Simulation summary

Q: What does GGA-PBEsol give for scheelite LiYF₄(001) (13.3 Å thick layer)?
A: The theoretical bandgap is 7.12 eV.
As measured, bulk LiYF4 (scheelite, I41/a) has a band gap of 10.3 eV (single crystal).

Q: What does HSE give for Cd substituting for Zn in stannite CuZn2InS4 (space group I-42m) (6.25% Cd)?
A: The cell parameter a is 5.501 Å, the cell parameter along the c axis is 11.05 Å, the average of the 4 shortest interatomic distances from the doping site is 2.519 Å and the relative change in mean atomic volume is 0.790 %.

Q: What does r2SCAN+rVV10+SOC give for Hf2Rh6C (space group Fm-3m)?
A: The N(E) within ~0.2 eV of E_F is 0.648 states/eV per atom.

Q: What does r2SCAN+D3(BJ) give for a neutral selenium monovacancy (next to 1 Cu, 2 Sc and 1 Zr) in ScCuZrSe₄ (space group Imma) (simulation box of 28 atoms)?
A: The theoretical largest E_g near the Fermi energy is 0.243 eV and the theoretical E_LUMO − E_HOMO is 0.000 eV.

Q: What does optB88-vdW give for Pd₂Ge₃(001) (space group Pnma) (12.6 Å thick layer) (remark: doubtful: it includes the strain energy of another functional's geometry)?
A: The E_surf is 1.24 J m⁻².

Q: What does GGA-PBEsol give for MgPbF₆(112̄0) (space group R3̄) (5.3 Å thick layer)?
A: The IP is 9.24 eV.

Task: estimate the GGA-PBEsol result for Ca₂La₃Ir₂(110) (space group C2/m) (7.5 Å thick layer).
Answer: E_surf 0.91 J m⁻²

Q: What does HSE give for a (110) film of Co2PtNi2 (about 7 Å thick (on the ordered crystal's own axes), with Al for the outermost Pt) (remark: doubtful: the cells may be in different spin or electronic states, so their differences needn't come from the stated change)?
A: The WF is 4.32 eV.